Calculated properties

[optB88-vdW] AlRh2Ta, film with its surfaces parallel to the (110) planes, ca. 10 Å thick: work function = 4.9 eV
[HISS] FeMn5, film with its surfaces parallel to the (010) planes, ca. 11 Å thick (remark: doubtful: the run may have ended in a false, metastable or unconverged electronic or spin state): work function = 3.3 eV
[mBEEF] LaNi2Ga (P63/mmc), (10-10) surface, 14.4 Å film: work function = 3.3 eV
[r²SCAN+SOC] LaPtPdIn (R3m), (11-20) surface, 4.6 Å film: work function = 3.8 eV